Simulation summary

Experiment gives unstrained Ni2Si (Pnma) a plasma energy of 2.4 eV (optical). At the r²SCAN level, Ni2Si in Fm-3m (same cell size and shape as Ir2Si) shows a DOS near EF (about ±0.2 eV) of 0.565 states/eV per atom, an average electron speed at the Fermi level of 5.183 10⁵ m/s, a spin polarization near the Fermi level of 25.56 %, a maximum site-projected spin moment of 0.208 μ_B, an orientationally averaged unscreened plasma frequency of 5.937 eV and an orientationally averaged ρλ figure of merit of 9.406 10⁻¹⁶ Ω m².
At the LDA level, WNi in Pmma shows a DOS near EF (about ±0.2 eV) of 0.813 states/eV per atom and an average electron speed at the Fermi level of 3.552 10⁵ m/s.
According to r2SCAN+D3(BJ)-ATM, MgPd2Cu in Fm-3m has a DOS near EF (about ±0.2 eV) of 0.171 states/eV per atom, an average electron speed at the Fermi level of 10.12 10⁵ m/s, an orientationally averaged unscreened plasma frequency of 5.781 eV and an orientationally averaged ρλ figure of merit of 15.14 10⁻¹⁶ Ω m².
At the AM05 level, ZrHf2NbN4 in P4/mmm shows a DOS near EF (about ±0.2 eV) of 0.349 states/eV per atom.
According to SCAN, SbRh3 in Pm-3m has a DOS near EF (about ±0.2 eV) of 0.425 states/eV per atom and an average electron speed at the Fermi level of 3.864 10⁵ m/s.
According to HSE06, Mo3HfCN3 in P4mm (same cell size and shape as Ti3HfCN3) has a DOS near EF (about ±0.2 eV) of 0.456 states/eV per atom.
At the optB88-vdW level, W2CSi in Pmn21 shows a DOS near EF (about ±0.2 eV) of 0.484 states/eV per atom.
According to r2SCAN+rVV10, Ni5Al3 in Cmmm has a DOS near EF (about ±0.2 eV) of 0.468 states/eV per atom.
According to MS-PBEl, MgYLu2O in P4/mmm (same cell size and shape as MgYSc2O) has a DOS near EF (about ±0.2 eV) of 0.521 states/eV per atom.
According to r²SCAN, CdPtSn in F-43m has a DOS near EF (about ±0.2 eV) of 0.383 states/eV per atom, an average electron speed at the Fermi level of 11.04 10⁵ m/s, an orientationally averaged unscreened plasma frequency of 7.558 eV and an orientationally averaged ρλ figure of merit of 9.677 10⁻¹⁶ Ω m².
At the PBEsol level, AgNO3 in R-3c shows a DOS near EF (about ±0.2 eV) of 1.057 states/eV per atom.
At the r2SCAN+SOC level, Hf2ZrN in Immm shows a DOS near EF (about ±0.2 eV) of 0.540 states/eV per atom and an average electron speed at the Fermi level of 3.383 10⁵ m/s.
According to LDA, MoFe2AlN in P4/mmm has a DOS near EF (about ±0.2 eV) of 0.642 states/eV per atom, a spin polarization near the Fermi level of -45.77 % and a maximum site-projected spin moment of 1.800 μ_B.
According to LDA, TaGe in P-6m2 has a DOS near EF (about ±0.2 eV) of 0.415 states/eV per atom and an average electron speed at the Fermi level of 6.499 10⁵ m/s.
According to PBEsol, MgNi2Si2 in I4/mmm has a DOS near EF (about ±0.2 eV) of 0.491 states/eV per atom, a Voigt–Reuss–Hill shear modulus of 28.85 GPa, a polycrystalline Young's modulus (Hill) of 80.65 GPa, an elastic tensor component C11 of 177.8 GPa, an elastic tensor component C12 of 82.93 GPa and an elastic tensor component C13 of 116.6 GPa.
At the PBEsol level, ZrPtZn2 in Cmcm shows a DOS near EF (about ±0.2 eV) of 0.342 states/eV per atom, a Voigt–Reuss–Hill shear modulus of 56.51 GPa, a polycrystalline Young's modulus (Hill) of 149.7 GPa, a VRH Poisson's ratio of 0.325, a polycrystalline longitudinal sound velocity of 4.499 km s⁻¹ and a speed of sound (shear waves, polycrystal) of 2.292 km s⁻¹.